Simulation summary

Calculations on WNbSi4 (space group I41/amd) with r²SCAN yield a ρ_calc of 7.704 g cm⁻³, a nearest-neighbor distance averaged over all atoms of 2.649 angstrom, a cell parameter a of 4.586 angstrom, a cell parameter along the c axis of 15.95 angstrom and a mean bond length between the Nb site and its 10 nearest neighbours of 2.651 angstrom.